Simulation summary

Within TASK on r2SCAN+rVV10 geometries, a shorted capacitor of polar (Pca21) Hf0.5Zr0.5O2 (001) between Mo(110) electrodes (8 cation planes thick, ordered alloy, bcc Mo strained to fit the film, abrupt single-domain model, polarization counted from cubic fluorite, with Ta in place of all the outermost cations and 1/2 O added for each outermost cation at its top interface, polarized away from the top interface) (remark: the same calculation in HSE06 missed its lab check) is found to have an electron barrier (interface that the polarization points away from) of 2.39 eV, an electron barrier (interface that the polarization points toward) of 1.79 eV, a hole barrier (interface that the polarization points away from) of 2.97 eV and a hole barrier (interface that the polarization points toward) of 3.57 eV.

Within PBE0-D3(BJ) on r2SCAN+rVV10 geometries, the reaction P-O + HF → P-F + H-O of one molecule with one P-O bond in borophosphosilicate glass with three B and two P to 14 Si (modelled as Si28B6P4O75) (at one 1.57 Å bond picked for a low transition state and for a low product, with the attacked P bonded to 4 O, and the leaving O to 1 P and 1 Si at an angle of 151° to the bond) (remark: the glass is a bond-switching model) is found to have a theoretical gap of the cell at Γ (before the molecule comes) of 7.81 eV, a theoretical gap of the cell at Γ (with the molecule beside it, before it reacts) of 7.76 eV and a theoretical gap of the cell at Γ (in the product) of 7.82 eV.

Within r2SCAN+rVV10, the reaction N-H* + MoCl5 → N-MoCl4* + HCl at a full inhibitor layer of trichloro(propyl)silane (bound by Si(nPr)Cl3 + H* → SiC3H7Cl2* + HCl; 2.6 per nm²), less one molecule per cell, on amorphous Si3N4, surface groups: 4.3 NH2/nm² + 4.3 NH/nm² (1.16 nm² supercell) (remark: not checked against measurements; its edge-sharing tetrahedra may be unusually reactive; one patch of a glass that a learned potential made; the separated products may be too high; the slab has a lower form) is found to have a reaction energy (from the separated reactants to the separated products) of 0.11 eV.

the acid dissociation [Ru(C3H4N2)(H2O)5]²⁺ ⇌ [Ru(C3H4N2)(OH)(H2O)4]⁺ + H⁺ in water (ligand, in any protonation state: pyrazole) was studied in r2SCAN-D4/SMD//B3LYP-D4 with no outer waters and a literature proton hydration energy (remark: the same calculation in ωB97M-V/SMD missed its lab check; the method's mean absolute error on like measurements is 4.0 log units), where its pKa at 25 °C equals 8.6.

Within HSE06 ΔSCF on r2SCAN geometries, an O atom (of a hydroxyl; neighbours Ga at 1.89 Å (which has 4 O), Zn at 1.99 Å (4 O), Zn at 2.12 Å (5 O); H at 0.981 Å; 0.98 Å from the defect) at interstitial H (charge -1; as a hydroxyl; nearest metals Ga at 2.3 Å, Zn at 2.4 Å, Zn at 2.5 Å, Zn at 2.6 Å and Zn at 2.6 Å) in amorphous In-Ga-Zn oxide (In:Ga:Zn = 1:3:6) (remark: a learned potential made the glass; metals trap two of the electrons, and in HSE06 such forms are almost never as stable as charge +1; includes a lasting rearrangement of the glass; without the cell's charged background, about 0.2 eV higher per unit of positive charge) is found to have a core-level O 1s binding-energy shift (relative to its element's mean in the defect-free film) of 1.77 eV.

The etch step (*O)2Si(OH)2 + H2O(g) + H2O(g) → (*O)Si(OH)3 + *OH + H2O(g) (H2O breaking the Si-O back bond, with a second H2O as the proton's relay) on α-quartz SiO2(0001) with a silanol number of 9.7 OH/nm² (all geminal) (1.44 nm² surface cell) was studied in transition-state theory on r2SCAN+rVV10 (remark: this method missed its lab check on barriers), where its log10 of the rate constant of crossing the barrier in s⁻¹ (from the adsorbed state, 25 °C) equals -21.4, its log10 of the rate constant of crossing the barrier in s⁻¹ (from the adsorbed state, 250 °C) equals -7.2 and its log10 of the rate constant of crossing the barrier in s⁻¹ (from the adsorbed state, 600 °C) equals 0.3.

The 24 Zn atoms in amorphous Ga-Zn oxide (Ga:Zn = 2:1) (defect-free, quenched sample 2) was studied in r2SCAN (remark: such values missed their lab check; a learned potential made the glass), where its mean size of the quadrupole coupling C_Q of ⁶⁷Zn (over all) equals 25.2 MHz, its mean size of the quadrupole coupling C_Q of ⁶⁷Zn (over the 18 bonded to 4 O) equals 24.4 MHz and its mean size of the quadrupole coupling C_Q of ⁶⁷Zn (over the 5 bonded to 5 O) equals 20.8 MHz.

CH3C(C)CH adsorbed on Ru(10-15) was studied in rev-vdW-DF2, where its shortest bond from adsorbate C to surface Ru equals 1.99 Å, its longest C-C bond length within the adsorbate equals 1.51 Å and its C-H bond length within the adsorbate equals 1.10 Å.

Within PBEsol + Boltzmann transport with a constant mean free path, As7Lu2Ni12 (P-6, #174) (DFT-r2SCAN optimised crystal structure) (remark: the same calculation in r2SCAN missed its lab check; so anisotropic that a polycrystal's value can lie far from the mean) is found to have an ordinary weak-field Hall coefficient at 295 K (negative if electron-like) (field along a) of 4.73 ×10⁻¹⁰ m³/C, an ordinary weak-field Hall coefficient at 295 K (negative if electron-like) (field along c) of 16.3 ×10⁻¹⁰ m³/C and an ordinary weak-field Hall coefficient at 295 K (negative if electron-like) (averaged over directions) of 8.60 ×10⁻¹⁰ m³/C.

Within PBE0-D3(BJ)//ωB97X-D3(BJ), the MoCl5⁺ + SH + 2e⁻ channel in electron ionization of gas-phase MoCl5(SH) (remark: not checked against measurements) is found to have a thermochemical threshold energy at 0 K of 9.92 eV.

The Li_Hf defect in monoclinic HfO2 (direction-averaged, q = -3, n_def = 1e20 cm⁻³, carrier-phonon scattering not included) was studied in HSE06 (partly with r2SCAN force constants) + T-matrix and Boltzmann transport (remark: the same calculation in r2SCAN missed its lab check on dopants that give free carriers; the defect's scattering is probably a little low; the host's anharmonic force constants fit less well than usual; rough, as an atom is too loosely held to be harmonic), where its lattice thermal conductivity at 300 K (with only the defect's force-constant change) equals 8.36 W/(m K).

Within r2SCAN-D4//ωB97X-D3(BJ), the gas-phase dissociation BH(NEtMe) → B(NEtMe) + H (remark: not checked against measurements) is found to have a bond dissociation energy at 0 K of 3.26 eV.

Within PBEsol (partly with r2SCAN force constants) + T-matrix and Boltzmann transport, Br on Si's site in diamond cubic Si (Fd-3m) (charge +1, no free-carrier scattering, 1e20 defects/cm³) (remark: the same calculation in r2SCAN missed its lab check on dopants that give free carriers; rough, as its electronic state depends on the k-points) is found to have a lattice thermal conductivity at 300 K (with only the defect's mass change) of 82.3 W/(m K) and a lattice thermal conductivity at 300 K (with only the defect's force-constant change) of 60.9 W/(m K).

An O atom (bonded to 1 In, 2 Ga and 1 Zn; 3.50 Å from the defect) at interstitial H (charge -1; as H on metal; nearest metals In at 1.9 Å, In at 2.0 Å, Zn at 2.2 Å, Ga at 3.2 Å and Zn at 3.3 Å) in amorphous InGaZnO4 with a low mass density of 5.53 g cm⁻³ was studied in HSE06 on r2SCAN geometries (remark: such values missed their lab check; a learned potential made the glass; usually not the lowest form at this charge), where its quadrupole coupling C_Q of ¹⁷O equals 2.51 MHz.

Within rev-vdW-DF2, H2/Mo(110) with 2.3 preadsorbed C6H5C2H5 per nm² (1.75 nm² cell, PhEt: ethylbenzene) (remark: it may split as it lands) is found to have a shortest bond from adsorbate H to surface Mo of 1.88 Å and a H-H bond length within the adsorbate of 0.90 Å.

Cl on O's site in amorphous In-Ga-Zn oxide (In:Ga:Zn = 1:1:2) was studied in r2SCAN (remark: a learned potential made the glass; not checked against measurements; the sites that gave a value needn't be typical), where its standard deviation over sites of the reaction energy of filling the O vacancy (from ½Cl2, charge 0 when empty and +1 when filled, Fermi level at the conduction band minimum) equals 0.24 eV.

The (P_Ge + Ga_Ge) complex in Ge-I (at the measured lattice, charge 0, C3v symmetry, atom: the defect's P, with 3 Ge and 1 Ga as neighbours) was studied in r2SCAN, where its single-atom (Einstein) wavenumber (stiffest axis, with all other atoms held) equals 310 cm-1, its single-atom (Einstein) wavenumber (middle axis, with all other atoms held) equals 310 cm-1 and its single-atom (Einstein) wavenumber (softest axis, with all other atoms held) equals 309 cm-1.

Al–Y vacancy pair in Al3Y (P6_3/mmc, #194) was studied in PBEsol + transition-state theory with r2SCAN vibrations (remark: the same calculation in r2SCAN missed its lab check on diffusion in compounds; a lower path may exist), where its log10 of the defect's own diffusion coefficient in cm²/s at 300 °C (along c) equals -16.6.

The reaction Si-C + NH3 → Si-NH2 + H-C of one molecule with one Si-C bond in H-free amorphous silicon oxycarbide with 9 at.% C (Si42C10O64 model) (at one 1.89 Å bond picked as typical, with the attacked Si bonded to 3 O and 1 C, and the leaving C to 4 Si at angles of 107°, 114° and 117° to the bond, at the transition state) was studied in r2SCAN+rVV10 (remark: the glass is a bond-switching model), where its Bader charge of the attacked Si equals 3.21 e, its Bader charge of the leaving C equals -2.64 e, its Bader charge of the molecule's N equals -1.56 e and its Bader charge of the transferred H equals 0.45 e.

Hf/N-terminated HfN(100) with adsorbed NHNH was studied in rev-vdW-DF2 (remark: this method missed its lab check; the program warned about an electronic state), where its adsorption energy (negative if bound) equals -3.07 eV and its formation energy (against NH3(g) and H2(g)) equals 0.18 eV.

Within PBEsol, Mg2PdSr (Cmcm, #63) (r2SCAN-relaxed structure, a < c < b) is found to have a product ρλ of resistivity and mean free path (constant mean free path, along a) of 16.0 ×10⁻¹⁶ Ω m², a product ρλ of resistivity and mean free path (constant mean free path, along b) of 26.9 ×10⁻¹⁶ Ω m², a product ρλ of resistivity and mean free path (constant mean free path, along c) of 12.1 ×10⁻¹⁶ Ω m² and a product ρλ of resistivity and mean free path (constant mean free path, from the conductivity's mean over directions) of 16.5 ×10⁻¹⁶ Ω m².

dissociative ionization of gaseous MoO2(NH2) by electron impact to give MoO2 + NH2⁺ + 2 e⁻ was studied in PBE0-D3(BJ)//ωB97X-D3(BJ) (remark: not checked against measurements), where its thermochemical threshold energy at 0 K equals 15.22 eV.

Within ωB97M-V//r2SCAN+rVV10, the reaction Hf* + F* + HI(g) → HfI* + HF(g) at the added Hf atom (originally bonded to 6 F) on (100) surface of HfF4 with one extra HfF4 unit (1.52 nm² surface cell) (remark: not checked against measurements) is found to have a reaction energy of the ligand's uptake of 0.38 eV.

Within ωB97M-V//ωB97X-D3(BJ), the gas-phase dissociative electron attachment e⁻ + MoCl5(SMe) → MoCl5 + SMe⁻ (remark: not checked against measurements; spin-contaminated) is found to have a thermochemical threshold energy at 0 K of -1.08 eV.